an O vacancy with added S near the interface of amorphous HfO2 on amorphous In2O3, 6.5 Å into the amorphous In2O3 from interface 1; HSE06 hybrid DFT (remark: one site in one model; a metastable level; the glass itself may hold the carrier; this method missed its lab check); (+1/0) charge transition level above the a-In$_2$O$_3$ VBM: 0.84 eV